DFT results

- zinc selenide (space group P6₃mc), cell parameters taken from ZnS: PET-MAD-S 1.6 (machine-learned potential) bulk modulus K 119 GPa; vs lab value: unstrained ZnSe (zincblende, F-43m): bulk modulus 62.4 GPa